First-principles data

Crystal, System, Functional, Remark, Scandium-45 isotropic hyperfine constant [MHz], b(⁴⁵Sc) (where A_∥ = a + 2b) [MHz]
monoclinic HfO2, "C_O-Sc_Hf pair, charge +1, spin 1, on the O site with 3 Hf at a mean 2.08 Å, about C1 symmetry, nucleus: Sc with 6 O at 2.06 to 2.19 Å and 1 C at 2.31 Å, part of the defect, 2.31 Å from the atom with the most spin", HSE06 hybrid DFT, transition-metal guests' couplings missed their lab check; the ground state is unsure, 6.03, 7.43